H4 Pt1 Sr2 [I4/mmm], platinum-site silver, 1 out of 5 by r2SCAN meta-GGA → energy of substitution 1.8 eV
Pt4Cu3Al3 [P3m1] by DFT (PBEsol) → computed bandgap 0.0 eV
α-V2O5 [Pmmn], P substituting for O (1-fold site), 1 in 20 by r²SCAN+rVV10 → net μ_spin per cell 5 Bohr magnetons, maximum atom-resolved spin moment 1.219 Bohr magnetons
TiNbMo2 [P4/mmm], Pb substituting for Mo, 1 in 16 by r²SCAN-L (remark: doubtful: it includes the strain energy of another functional's geometry) → energy of substitution 0.4 eV